Simulation summary

Q: What does r2SCAN+rVV10 shifted to the HSE06 gap give for C16H28N10O10Zn (P-1)?
A: The refractive index at long wavelengths is 1.65, the electronic permittivity is 2.74, the refractive index at 589 nm is 1.68, the birefringence at long wavelengths is 0.141, the birefringence at 589 nm is 0.152 and the Abbe number is 40.

Q: What does r2SCAN shifted to the HSE06 gap + SOC give for Rb5AgPoO2 (P4/mmm)?
A: The refractive index at long wavelengths is 1.89, the electronic permittivity is 3.59, the refractive index at 589 nm is 2.05, the birefringence at long wavelengths is 0.102, the birefringence at 589 nm is 0.146 and the onset of direct absorption at 1 per μm is 2.37 eV.

Task: estimate the r2SCAN shifted to the HSE06 gap result for the copper tantalum sulfide CuTaS3 (Pnma).
Answer: refractive index at long wavelengths 3.19, electronic permittivity 10.1, refractive index at 589 nm 3.07, birefringence at long wavelengths 0.494, birefringence at 589 nm 0.582 and onset of direct absorption at 1 per μm 1.19 eV

Task: estimate the r2SCAN+rVV10 shifted to the HSE06 gap result for C20H18N2O6 (P-1).
Answer: refractive index at long wavelengths 2.21, electronic permittivity 4.87, refractive index at 589 nm 1.88, birefringence at long wavelengths 0.685, birefringence at 589 nm 1.420 and onset of direct absorption at 1 per μm 0.83 eV

Task: estimate the r2SCAN shifted to the HSE06 gap result for the magnesium plutonium fluoride MgPuF6 (Fm-3m).
Answer: refractive index at long wavelengths 1.42, electronic permittivity 2.01, refractive index at 589 nm 1.43, Abbe number 65, onset of direct absorption at 1 per μm 3.87 eV and calculated onset above band gap 0.01 eV

Q: What does r2SCAN+U shifted to the HSE06 gap give for ZrMoO4 (I41/amd)?
A: The refractive index at long wavelengths is 2.43, the electronic permittivity is 5.92, the refractive index at 589 nm is 2.52, the birefringence at long wavelengths is 0.014, the birefringence at 589 nm is 0.019 and the Abbe number is 22.

Q: What does r2SCAN shifted to the HSE06 gap give for Y2TeO6 (P212121)?
A: The refractive index at long wavelengths is 1.88, the electronic permittivity is 3.55, the refractive index at 589 nm is 1.91, the birefringence at long wavelengths is 0.016, the birefringence at 589 nm is 0.017 and the Abbe number is 49.

Q: What does r2SCAN shifted to the HSE06 gap give for Tb3ReO7 (Amm2)?
A: The refractive index at long wavelengths is 2.16, the electronic permittivity is 4.68, the refractive index at 589 nm is 2.33, the birefringence at long wavelengths is 0.057, the birefringence at 589 nm is 0.201 and the onset of direct absorption at 1 per μm is 1.75 eV.

Task: estimate the r2SCAN+rVV10 shifted to the HSE06 gap result for the potassium lithium lead chloride KLiPbCl4 (P21/m).
Answer: refractive index at long wavelengths 1.84, electronic permittivity 3.39, refractive index at 589 nm 1.89, birefringence at long wavelengths 0.068, birefringence at 589 nm 0.072 and Abbe number 27

Q: What does r2SCAN+rVV10 shifted to the HSE06 gap give for PdC6N4H8Cl2 (P-1)?
A: The refractive index at long wavelengths is 1.81, the electronic permittivity is 3.28, the refractive index at 589 nm is 1.85, the birefringence at long wavelengths is 0.370, the birefringence at 589 nm is 0.404 and the Abbe number is 30.

Task: estimate the r2SCAN shifted to the HSE06 gap result for Sr3GaHO4 (I4/mcm).
Answer: refractive index at long wavelengths 1.86, electronic permittivity 3.44, refractive index at 589 nm 1.89, birefringence at long wavelengths 0.012, birefringence at 589 nm 0.013 and Abbe number 40

Q: What does r2SCAN shifted to the HSE06 gap give for Ba3Ti4Nb4O21 (C2/c)?
A: The refractive index at long wavelengths is 2.23, the electronic permittivity is 4.96, the refractive index at 589 nm is 2.31, the birefringence at long wavelengths is 0.024, the birefringence at 589 nm is 0.025 and the Abbe number is 20.

Q: What does r2SCAN+rVV10 shifted to the HSE06 gap give for the cesium rubidium thallium bromide Cs3RbTl2Br6 (C2/m)?
A: The refractive index at long wavelengths is 1.78, the electronic permittivity is 3.18, the refractive index at 589 nm is 1.83, the birefringence at long wavelengths is 0.010, the birefringence at 589 nm is 0.012 and the Abbe number is 24.

Task: estimate the r2SCAN shifted to the HSE06 gap result for K2RuO2F4 (C2/m).
Answer: refractive index at long wavelengths 1.85, electronic permittivity 3.41, refractive index at 589 nm 1.91, birefringence at long wavelengths 0.661, birefringence at 589 nm 0.763 and onset of direct absorption at 1 per μm 3.17 eV

Task: estimate the r2SCAN+rVV10 shifted to the HSE06 gap result for the radium calcium telluride Ra2CaTe3 (P-3m1).
Answer: refractive index at long wavelengths 2.35, electronic permittivity 5.51, refractive index at 589 nm 2.54, birefringence at long wavelengths 0.021, birefringence at 589 nm 0.039 and onset of direct absorption at 1 per μm 2.86 eV

Task: estimate the r2SCAN+rVV10 shifted to the HSE06 gap result for C10H30N4NiO6 (P-1).
Answer: refractive index at long wavelengths 1.57, electronic permittivity 2.46, refractive index at 589 nm 1.58, birefringence at long wavelengths 0.076, birefringence at 589 nm 0.080 and Abbe number 63

Q: What does r2SCAN shifted to the HSE06 gap give for NdMnPO (P4/nmm)?
A: The refractive index at long wavelengths is 2.90, the electronic permittivity is 8.41, the refractive index at 589 nm is 3.44, the birefringence at long wavelengths is 0.390, the birefringence at 589 nm is 0.655 and the onset of direct absorption at 1 per μm is 1.86 eV.

Task: estimate the r2SCAN+rVV10 shifted to the HSE06 gap result for C10H11ClCuN4O (P-1).
Answer: refractive index at long wavelengths 1.75, electronic permittivity 3.07, refractive index at 589 nm 1.79, birefringence at long wavelengths 0.257, birefringence at 589 nm 0.291 and Abbe number 26

Task: estimate the r2SCAN+U shifted to the HSE06 gap result for the lithium cobalt oxide Li7Co5O12 (P-1).
Answer: refractive index at long wavelengths 2.36, electronic permittivity 5.56, refractive index at 589 nm 2.53, birefringence at long wavelengths 0.253, birefringence at 589 nm 0.305 and onset of direct absorption at 1 per μm 2.53 eV

Task: estimate the r2SCAN+rVV10 shifted to the HSE06 gap result for the thallium terbium bismuth selenide Tl3TbBi2Se6 (C2/m).
Answer: refractive index at long wavelengths 3.47, electronic permittivity 12.0, refractive index at 589 nm 4.56, birefringence at long wavelengths 0.070, birefringence at 589 nm 0.218 and onset of direct absorption at 1 per μm 1.87 eV

Task: estimate the r2SCAN shifted to the HSE06 gap result for double perovskite NaLaMgTeO6.
Answer: refractive index at long wavelengths 1.87, electronic permittivity 3.50, refractive index at 589 nm 1.90, birefringence at long wavelengths 0.021, birefringence at 589 nm 0.023 and Abbe number 45

Q: What does r2SCAN+rVV10 shifted to the HSE06 gap give for Rb2CuBr2Cl4 (I4/mmm)?
A: The refractive index at long wavelengths is 1.99, the electronic permittivity is 3.98, the refractive index at 589 nm is 2.18, the birefringence at long wavelengths is 0.358, the birefringence at 589 nm is 0.442 and the onset of direct absorption at 1 per μm is 2.24 eV.

Q: What does r2SCAN shifted to the HSE06 gap + SOC give for Tl2CdI2Cl2 (I4/mmm)?
A: The refractive index at long wavelengths is 2.22, the electronic permittivity is 4.91, the refractive index at 589 nm is 2.34, the birefringence at long wavelengths is 0.064, the birefringence at 589 nm is 0.081 and the Abbe number is 12.

Q: What does r2SCAN+rVV10 shifted to the HSE06 gap give for the rubidium magnesium cadmium chloride Rb3Mg2CdCl9 (P-3m1)?
A: The refractive index at long wavelengths is 1.70, the electronic permittivity is 2.90, the refractive index at 589 nm is 1.72, the birefringence at long wavelengths is 0.000, the birefringence at 589 nm is 0.000 and the Abbe number is 46.

Experimentally, S (orthorhombic, Fddd) has a refractive index of 2.04 (at 589 nm, anisotropic crystal). Experimentally, S (α, orthorhombic, Fddd) has a size of the birefringence of 0.287 (single crystal, at 589 nm).
Q: What does r2SCAN+rVV10 shifted to the HSE06 gap give for S (P3121)?
A: The refractive index at long wavelengths is 2.32, the electronic permittivity is 5.38, the refractive index at 589 nm is 2.45, the birefringence at long wavelengths is 0.611, the birefringence at 589 nm is 0.712 and the Abbe number is 12.

Q: What does r2SCAN shifted to the HSE06 gap give for K4Tl3MnO8 (C2/m)?
A: The refractive index at long wavelengths is 2.05, the electronic permittivity is 4.21, the refractive index at 589 nm is 2.14, the birefringence at long wavelengths is 0.237, the birefringence at 589 nm is 0.275 and the onset of direct absorption at 1 per μm is 2.65 eV.

Task: estimate the r2SCAN+rVV10 shifted to the HSE06 gap result for Sr8Sb5I (I-4).
Answer: refractive index at long wavelengths 2.89, electronic permittivity 8.33, refractive index at 589 nm 3.95, birefringence at long wavelengths 0.035, birefringence at 589 nm 0.091 and onset of direct absorption at 1 per μm 1.94 eV

Task: estimate the r2SCAN shifted to the HSE06 gap result for skutterudite Ge3Ir2Se3.
Answer: refractive index at long wavelengths 3.55, electronic permittivity 12.6, refractive index at 589 nm 4.08, birefringence at long wavelengths 0.003, birefringence at 589 nm 0.024 and onset of direct absorption at 1 per μm 1.52 eV

Task: estimate the r2SCAN+U shifted to the HSE06 gap result for the nickel gallium tin oxide NiGa2SnO6 (R3).
Answer: refractive index at long wavelengths 1.98, electronic permittivity 3.90, refractive index at 589 nm 2.01, birefringence at long wavelengths 0.027, birefringence at 589 nm 0.027 and Abbe number 36

Task: estimate the r2SCAN shifted to the HSE06 gap + SOC result for the lead lanthanum iodide PbLa2I2 (P-3m1).
Answer: refractive index at long wavelengths 3.64, electronic permittivity 13.3, refractive index at 589 nm 2.68, birefringence at long wavelengths 0.920, birefringence at 589 nm 0.811 and onset of direct absorption at 1 per μm 0.55 eV

Task: estimate the r2SCAN+U shifted to the HSE06 gap result for the iron oxide Fe17O18 (P-1).
Answer: refractive index at long wavelengths 2.25, electronic permittivity 5.08, refractive index at 589 nm 2.09, birefringence at long wavelengths 0.108, birefringence at 589 nm 0.890 and onset of direct absorption at 1 per μm 1.94 eV

Task: estimate the r2SCAN shifted to the HSE06 gap result for Ag2MgGeS4 (Pmn21).
Answer: refractive index at long wavelengths 2.34, electronic permittivity 5.45, refractive index at 589 nm 2.49, birefringence at long wavelengths 0.084, birefringence at 589 nm 0.073 and onset of direct absorption at 1 per μm 2.42 eV